formula & space group & functional & density of states within about 0.4 eV of the Fermi level [states/eV per atom] & highest zone-centre vibration of the computed cell [cm⁻¹] \\
\hline
ZnPd2Si2 & C2/m & r2SCAN meta-GGA & 0.286 & 381.0 \\